With r²SCAN+rVV10, we obtain for XeF2 on Si(110) whose top Si atoms each carry one H (0.80 intact molecules per nm²) (remark: at best metastable, as a reacted form is lower in r2SCAN+rVV10) a surface distortion energy of 0.00 eV, an adsorbate deformation energy of 0.00 eV, an interaction energy of the strained adsorbate and surface in the distortion/interaction analysis of -0.23 eV, an adsorption energy contribution from nonlocal vdW correlation of -0.14 eV, a zero-point energy change upon adsorption (ΔZPE) of 0.01 eV and a maximum adsorbate vibrational wavenumber (harmonic approximation) of 538 cm⁻¹.
With r²SCAN+rVV10, we obtain for SiH3(NMe2) adsorbed on α-cristobalite SiO2(101) with 4.9 Si-CH3 per nm² (0.61 intact molecules per nm²) a surface distortion energy of 0.01 eV, an adsorbate deformation energy of 0.00 eV, an interaction energy of the strained adsorbate and surface in the distortion/interaction analysis of -0.35 eV and an adsorption energy contribution from nonlocal vdW correlation of -0.24 eV.
Calculations on GaEt3 adsorbed on fluorinated α-Al2O3(0001), with 15.3 bridging F per nm² (coverage 0.73 per nm², intact) with r²SCAN+rVV10 yield a surface distortion energy of 0.00 eV, an adsorbate deformation energy of 0.01 eV, an interaction energy of the strained adsorbate and surface in the distortion/interaction analysis of -0.58 eV and an adsorption energy contribution from nonlocal vdW correlation of -0.44 eV.
With r²SCAN+rVV10, we obtain for HfCp2Me2 adsorbed on bare TiN(100) (0.86 intact molecules per nm²) (remark: the program warned about an electronic state) a surface distortion energy of 0.04 eV, an adsorbate deformation energy of 0.05 eV, an interaction energy of the strained adsorbate and surface in the distortion/interaction analysis of -1.08 eV and an adsorption energy contribution from nonlocal vdW correlation of -0.65 eV.